Computed values

We ran LDA on r2SCAN+rVV10 geometries on V_O at a (110) 180° domain wall in tetragonal PbTiO3 (epitaxially strained to SrTiO3 (a and b fixed), charge state q = +2, defect at fractional coordinates (0.5, 0.5, 0) of the non-polar parent cell, one defect per 91 Å² of wall) (remark: not checked against measurements; may not be converged with the cell's length) and found that its barrier for the same area of wall without the defect is 0.373 eV.

When Na in place of Zn at the 180° domain wall on (21-30) in wurtzite ZnO (an IDB* with a kink every 2½ cells, whose step moves those kinks, charge -1, one defect per 89 Å² of wall) is calculated with r2SCAN on r2SCAN+rVV10 geometries (remark: not checked against measurements), the barrier for the same area of wall without the defect is 0.486 eV.

When Y_Hf–V_O complex at the 180° (110) domain wall in orthorhombic Pca2_1 Hf0.5Zr0.5O2 (in-register polar layers, opposite tetragonal pattern on each side, c-axis alternating cation layers, defect charge +1, non-polar parent-cell positions (0, 0, 0) and (0.25, -0.25, 0.25), 3-fold-coordinated O site, 1 defect/74 Å² of wall, O traversing the cation plane during wall motion) is calculated with LDA on r2SCAN+rVV10 geometries (remark: not checked against measurements; depends on the cell's width), the barrier for the same area of wall without the defect is 0.257 eV.

We ran HSE06 on r2SCAN+rVV10 geometries on a vacancy of O at the 180° domain wall on (010) in polar orthorhombic (Pca21) HfO2 (with the tetragonal pattern kept and the polar layers in register, at +1% biaxial strain across the polar axis, charge +2, defect at (0.25, 0.75, 0.25) of the non-polar parent's cell, 3-fold O site, one defect per 53 Å² of wall, wall moving with oxygen staying in its cation tetrahedron) (remark: not checked against measurements) and found that its barrier for the same area of wall without the defect is 0.318 eV.

We ran PBEsol on r2SCAN+rVV10 geometries on a positively charged hydrogen interstitial bound to N at the 180° domain wall on the (21-30) plane of wurtzite AlN (stepped IDB* (a kink each 2½ cells), propagating through movement of those kinks, net defect charge +1, one defect in each 123 Å² of wall) (remark: not checked against measurements) and found that its barrier for the same area of wall without the defect is 1.397 eV.

We ran r2SCAN+rVV10 on La dopant on the Hf site at the 180° (010) domain wall in orthorhombic Pca2_1 HfO2 (with the tetragonal pattern reversed and the polar layers in register, which is locally Pbca, at -2% biaxial strain across the polar axis, charge -1, defect at (0, 0, 0) of the non-polar parent's cell, one defect per 52 Å² of wall, wall moving with oxygen crossing the cation plane) (remark: not checked against measurements) and found that its barrier for the same area of wall without the defect is 0.739 eV.

When tungsten substituted for titanium at the head-to-tail 90° (101) domain boundary in tetragonal PbTiO3 (net defect charge +2, site x = 0.5, y = 0.5, z = 0.5 in the nonpolar parent's cell, 89 Å² of domain boundary per defect) is calculated with PBEsol on r2SCAN+rVV10 geometries (remark: not checked against measurements; a lower bound), the barrier for the same area of wall without the defect is 0.047 eV.

When Y-for-Zn substitution at the (21-30) 180° domain wall of wurtzite-structure ZnO (stepped IDB* (a kink each 2½ cells), propagating through movement of those kinks, net defect charge +1, one defect in each 89 Å² of wall) is calculated with LDA on r2SCAN+rVV10 geometries (remark: not checked against measurements), the barrier for the same area of wall without the defect is 0.524 eV.